r2SCAN+rVV10 gives a top Hf atom (originally bonded to already come out onto the surface, 6.3 Å from its site, and has 6 F) carrying 1 NH2 (the surface has 1 F fewer) on fluorinated m-HfO$_{2}$($\bar{1}$11), F areal density 18.3 × 10¹⁴ cm⁻² (surface: rebuilt, cell area: 1.31 nm²) (remark: the surface has many rebuilt forms, and lower ones may exist; the surface is metastable, as it has a lower form) a Bader charge of the Hf atom of 2.82 e, a total Bader charge of the ligands of -0.57 e, an outward displacement of the Hf atom of 0.02 Å, a length of the Hf atom's shortest bond to the surface of 2.18 Å and a number of the Hf atom's remaining bonds to the surface of 2.